PET-OMat-S (machine-learned potential) predicts that LiScNiSi in F-43m (-1.2% biaxial strain in the (001) plane) has a lowest zone-center optical phonon frequency (negative if imaginary) of 218.9 cm^-1.